* cubic AlRu (space group Pm-3m), O atoms randomly occupying interstitial sites, 6.1 defects per 100 lattice sites, static lattice, directionally averaged: r²SCAN + Kubo-Greenwood on PBEsol geometries (remark: not checked against measurements) residual resistivity 44.6 μΩ cm, residual resistivity per defect concentration 7.3 μΩ cm per % of sites
* tetragonal W5Si3 (space group I4/mcm), randomly distributed substitutional W on Si sites, concentration 17% on the silicon sublattice, 6.2 per 100 sites overall, frozen ions, orientationally averaged: r²SCAN + Kubo-Greenwood on PBEsol geometries (remark: not checked against measurements; spin-orbit coupling, which is left out, would probably raise it) residual resistivity 125 μΩ cm, residual resistivity per defect concentration 20 μΩ cm per % of sites
* cubic ZrN (space group Fm-3m), randomly distributed substitutional C on N sites, concentration 24% on the nitrogen sublattice, 12.0 per 100 sites overall, frozen ions, orientationally averaged: LDA + Kubo-Greenwood on PBEsol geometries (remark: not checked against measurements) residual resistivity 6.9 μΩ cm, residual resistivity per defect concentration 0.57 μΩ cm per % of sites
* orthorhombic NiSi (space group Pnma), randomly distributed substitutional C on Si sites, concentration 24% on the silicon sublattice, 12.0 per 100 sites overall, frozen ions, orientationally averaged: LDA + Kubo-Greenwood on PBEsol geometries (remark: not checked against measurements; many defects may have changed form on relaxing; not fully relaxed) residual resistivity 112 μΩ cm, residual resistivity per defect concentration 9.3 μΩ cm per % of sites